Simulation summary

tetradymite-type Sb<sub>2</sub>Te<sub>2</sub>Se; an independent-particle absorption spectrum (r2SCAN, shifted to G0W0's gap); long-wave birefringence by independent particles: 0.549; spread of the onset of absorption between polarisations: 0.06 eV; long-wave refractive index by independent particles: 5.32; electronic permittivity by independent particles: 28.33; calculated height of the onset of absorption above the band gap: 0.37 eV
TlSeS<sub>2</sub> in No. 1; phonons at Γ and the response to a field (r2SCAN+rVV10); static permittivity, as AMSET was given it: 12.6; polar phonon's effective energy: 12 meV
Cd2Si2BiAs3 in C2; HSE; calculated band gap: 0.7 eV
zinc blende gallium phosphide; r²SCAN; lattice thermal conductivity along a at 300 K by the Boltzmann equation in r2SCAN: 102.25 W/(m K); lattice thermal conductivity along b at 300 K by the Boltzmann equation in r2SCAN: 102.25 W/(m K); lattice thermal conductivity along c at 300 K by the Boltzmann equation in r2SCAN: 102.25 W/(m K); free path beyond which half of the heat is carried at 300 K by the Boltzmann equation in r2SCAN: 733.9 nm; mean lattice thermal conductivity with one isotope of each element at 300 K by the Boltzmann equation in r2SCAN: 113.20 W/(m K); share of the heat-carrying phonons' scattering that is by four-phonon collisions at 300 K by the Boltzmann equation in r2SCAN: 14.7 % [observed: thermal conductivity 0.77 W/(cm K) (cubic, 300 K), thermal conductivity 110 W/(m K) (300 K)]
Sm<sub>2</sub>MgS<sub>4</sub> in No. 227; r2SCAN+rVV10 (remark: 4f levels left out); calculated least direct gap: 1.95 eV
(0001)-oriented BaLa<sub>4</sub>Ti<sub>4</sub>O<sub>15</sub> surface in No. 158; r²SCAN (remark: may be polar); surface energy: 1.1 J/m²
(001)-oriented ZrNb<sub>3</sub> surface in No. 71; r²SCAN; surface energy: 2.1 J/m²
LaCu2Ga5 in Immm, (100) surface; r²SCAN; work function: 4.1 eV